Calculated properties

At the DFT (LDA) level, a (001) film of AuBiO2 (about 12 Å thick (on the ordered crystal's own axes)) shows a theoretical bandgap energy of 1.3 eV.